First-principles data

1. Re1 Sc2 Si2 (No. 127): DFT-r2SCAN scandium electric field gradient (Vzz) -1.58 ×10²¹ V/m², asymmetry parameter of the electric field gradient at Sc 0.50, modulus of the scandium nuclear quadrupole coupling e²Qq/h 8.43 MHz, Sc NQR frequency ν_NQR (highest line) 1.76 MHz, rhenium electric field gradient (Vzz) 33.9 ×10²¹ V/m², asymmetry parameter of the electric field gradient at Re 0.00
2. BaZnSn (P-6m2): DFT-r2SCAN barium electric field gradient (Vzz) -4.99 ×10²¹ V/m², asymmetry parameter of the electric field gradient at Ba 0.00, modulus of the barium nuclear quadrupole coupling e²Qq/h 28.5 MHz, Ba NQR frequency ν_NQR (highest line) 14.2 MHz, zinc electric field gradient (Vzz) 9.21 ×10²¹ V/m², asymmetry parameter of the electric field gradient at Zn 0.00
3. Mg2 O8 Pt3 (No. 166): DFT-r2SCAN magnesium electric field gradient (Vzz) -0.55 ×10²¹ V/m², asymmetry parameter of the electric field gradient at Mg 0.00, modulus of the magnesium nuclear quadrupole coupling e²Qq/h 2.65 MHz, Mg NQR frequency ν_NQR (highest line) 0.794 MHz
4. H1 Rb1 S1 (No. 11): r2SCAN+rVV10 rubidium electric field gradient (Vzz) 0.93 ×10²¹ V/m², asymmetry parameter of the electric field gradient at Rb 0.24, modulus of the rubidium nuclear quadrupole coupling e²Qq/h 3.01 MHz, Rb NQR frequency ν_NQR (highest line) 1.52 MHz, hydrogen electric field gradient (Vzz) 2.29 ×10²¹ V/m², asymmetry parameter of the electric field gradient at H 0.01
5. Ba4 Na1 O12 Re3 (No. 229): DFT-r2SCAN sodium electric field gradient (Vzz) 0.00 ×10²¹ V/m², barium electric field gradient (Vzz) 1.67 ×10²¹ V/m², asymmetry parameter of the electric field gradient at Ba 0.00, modulus of the barium nuclear quadrupole coupling e²Qq/h 9.53 MHz, Ba NQR frequency ν_NQR (highest line) 4.77 MHz, rhenium electric field gradient (Vzz) -28.4 ×10²¹ V/m²
6. C2 Cr3 Ga2 Mo1 (No. 156): DFT-r2SCAN molybdenum electric field gradient (Vzz) -0.23 ×10²¹ V/m², asymmetry parameter of the electric field gradient at Mo 0.00, modulus of the molybdenum nuclear quadrupole coupling e²Qq/h 0.120 MHz, Mo NQR frequency ν_NQR (highest line) 0.036 MHz
7. H1 O4 Se1 Tl1 (No. 11): DFT-r2SCAN selenium electric field gradient (Vzz) -7.01 ×10²¹ V/m², asymmetry parameter of the electric field gradient at Se 0.90
8. Co3 Hf2 Ni4 (No. 69): DFT-r2SCAN hafnium electric field gradient (Vzz) 8.40 ×10²¹ V/m², asymmetry parameter of the electric field gradient at Hf 0.47, modulus of the hafnium nuclear quadrupole coupling e²Qq/h 684 MHz, Hf NQR frequency ν_NQR (highest line) 143 MHz, nickel electric field gradient (Vzz) 2.40 ×10²¹ V/m², asymmetry parameter of the electric field gradient at Ni 0.52
9. FrTaN2 (I-42d): DFT-r2SCAN francium electric field gradient (Vzz) 0.24 ×10²¹ V/m², asymmetry parameter of the electric field gradient at Fr 0.00, tantalum electric field gradient (Vzz) 0.146 ×10²¹ V/m², asymmetry parameter of the electric field gradient at Ta 0.00, modulus of the tantalum nuclear quadrupole coupling e²Qq/h 11.2 MHz, Ta NQR frequency ν_NQR (highest line) 2.40 MHz
10. Cu1 La1 Se2 (No. 14): DFT-r2SCAN lanthanum electric field gradient (Vzz) -7.76 ×10²¹ V/m², asymmetry parameter of the electric field gradient at La 0.17, modulus of the lanthanum nuclear quadrupole coupling e²Qq/h 38.7 MHz, La NQR frequency ν_NQR (highest line) 8.26 MHz, copper electric field gradient (Vzz) 1.63 ×10²¹ V/m², asymmetry parameter of the electric field gradient at Cu 0.33
11. C15 TiFe2: DFT-r2SCAN titanium electric field gradient (Vzz) 0.00 ×10²¹ V/m², iron electric field gradient (Vzz) -6.53 ×10²¹ V/m², asymmetry parameter of the electric field gradient at Fe 0.00
12. Hf1 Rh1 Ti1 (No. 123): DFT-r2SCAN hafnium electric field gradient (Vzz) 4.67 ×10²¹ V/m², asymmetry parameter of the electric field gradient at Hf 0.00, modulus of the hafnium nuclear quadrupole coupling e²Qq/h 380 MHz, Hf NQR frequency ν_NQR (highest line) 81.5 MHz, titanium electric field gradient (Vzz) 1.35 ×10²¹ V/m², asymmetry parameter of the electric field gradient at Ti 0.00
13. Cu1 Mg1 Pd2 (No. 139): DFT-r2SCAN magnesium electric field gradient (Vzz) -0.04 ×10²¹ V/m², copper electric field gradient (Vzz) -0.32 ×10²¹ V/m², asymmetry parameter of the electric field gradient at Cu 0.00, modulus of the copper nuclear quadrupole coupling e²Qq/h 1.71 MHz, Cu NQR frequency ν_NQR (highest line) 0.856 MHz
14. Ag1 S4 Sn1 Zr1 (No. 74): DFT-r2SCAN silver electric field gradient (Vzz) -1.19 ×10²¹ V/m², asymmetry parameter of the electric field gradient at Ag 0.59, zirconium electric field gradient (Vzz) -3.80 ×10²¹ V/m², asymmetry parameter of the electric field gradient at Zr 0.09, modulus of the zirconium nuclear quadrupole coupling e²Qq/h 16.2 MHz, Zr NQR frequency ν_NQR (highest line) 4.85 MHz
15. In7 Pd2 Sc1 (No. 139): DFT-r2SCAN scandium electric field gradient (Vzz) -0.63 ×10²¹ V/m², asymmetry parameter of the electric field gradient at Sc 0.00, modulus of the scandium nuclear quadrupole coupling e²Qq/h 3.35 MHz, Sc NQR frequency ν_NQR (highest line) 0.718 MHz, palladium electric field gradient (Vzz) -1.23 ×10²¹ V/m², asymmetry parameter of the electric field gradient at Pd 0.00
16. SrPtAuSb2 (P21/m): DFT-r2SCAN strontium electric field gradient (Vzz) 1.33 ×10²¹ V/m², asymmetry parameter of the electric field gradient at Sr 0.53, modulus of the strontium nuclear quadrupole coupling e²Qq/h 9.80 MHz, Sr NQR frequency ν_NQR (highest line) 1.60 MHz
17. RbCdMnCl5 (C2/c): r2SCAN+U+rVV10 rubidium electric field gradient (Vzz) 4.05 ×10²¹ V/m², asymmetry parameter of the electric field gradient at Rb 0.34, modulus of the rubidium nuclear quadrupole coupling e²Qq/h 13.1 MHz, Rb NQR frequency ν_NQR (highest line) 6.66 MHz, cadmium electric field gradient (Vzz) -8.50 ×10²¹ V/m², asymmetry parameter of the electric field gradient at Cd 0.36
18. KYB12 (Fm-3m): DFT-r2SCAN potassium electric field gradient (Vzz) 0.00 ×10²¹ V/m², yttrium electric field gradient (Vzz) 0.00 ×10²¹ V/m², boron electric field gradient (Vzz) -1.23 ×10²¹ V/m², asymmetry parameter of the electric field gradient at B 0.34, modulus of the boron nuclear quadrupole coupling e²Qq/h 1.21 MHz, B NQR frequency ν_NQR (highest line) 0.617 MHz
19. Y4PdPS2 (P2/m): DFT-r2SCAN phosphorus electric field gradient (Vzz) 0.73 ×10²¹ V/m², asymmetry parameter of the electric field gradient at P 0.50
20. As1 I6 K2 Li1 (No. 148): r2SCAN+rVV10 potassium electric field gradient (Vzz) 1.03 ×10²¹ V/m², asymmetry parameter of the electric field gradient at K 0.00, modulus of the potassium nuclear quadrupole coupling e²Qq/h 1.50 MHz, K NQR frequency ν_NQR (highest line) 0.752 MHz, lithium electric field gradient (Vzz) 0.01 ×10²¹ V/m², asymmetry parameter of the electric field gradient at Li 0.00
21. CsTl2Br4 (Cmcm): r2SCAN+rVV10 cesium electric field gradient (Vzz) 2.26 ×10²¹ V/m², asymmetry parameter of the electric field gradient at Cs 0.15, modulus of the cesium nuclear quadrupole coupling e²Qq/h 0.187 MHz, Cs NQR frequency ν_NQR (highest line) 0.040 MHz, thallium electric field gradient (Vzz) -10.0 ×10²¹ V/m², asymmetry parameter of the electric field gradient at Tl 0.68
22. Ba2ScInO6 (Fm-3m): DFT-r2SCAN barium electric field gradient (Vzz) 0.00 ×10²¹ V/m², scandium electric field gradient (Vzz) 0.00 ×10²¹ V/m², indium electric field gradient (Vzz) 0.00 ×10²¹ V/m², oxygen electric field gradient (Vzz) 2.23 ×10²¹ V/m², asymmetry parameter of the electric field gradient at O 0.00, modulus of the oxygen nuclear quadrupole coupling e²Qq/h 1.38 MHz
23. KTl2TaCl8 (P-1): r2SCAN+rVV10 tantalum electric field gradient (Vzz) -12.0 ×10²¹ V/m², asymmetry parameter of the electric field gradient at Ta 0.24, modulus of the tantalum nuclear quadrupole coupling e²Qq/h 921 MHz, Ta NQR frequency ν_NQR (highest line) 196 MHz
24. Cs2 F5 O1 Tl1 V1 (No. 107): r2SCAN+U vanadium electric field gradient (Vzz) 1.10 ×10²¹ V/m², asymmetry parameter of the electric field gradient at V 0.00, modulus of the vanadium nuclear quadrupole coupling e²Qq/h 1.38 MHz, V NQR frequency ν_NQR (highest line) 0.295 MHz, oxygen electric field gradient (Vzz) -1.67 ×10²¹ V/m², asymmetry parameter of the electric field gradient at O 0.00